Computed values

DD-PBE0 on HSE06 geometries run on 4H-SiC (space group P63mc), Cl on C's site next to Ti on Si's site, 4H polytype, charge 0, spin 1/2, on the quasi-cubic site of C and the quasi-cubic site of Si, about Cs symmetry, nucleus: C with 4 Si at 1.87 to 1.89 Å, 4.05 Å from the atom with the most spin, mean of 2 alike (remark: the ground state is unsure) finished: isotropic ¹³C hyperfine coupling a = 14.1 MHz, axial ¹³C hyperfine coupling b (A∥ = a + 2b) = 1.00 MHz, net spin on the atom (in its Voronoi cell) = 0.010 electrons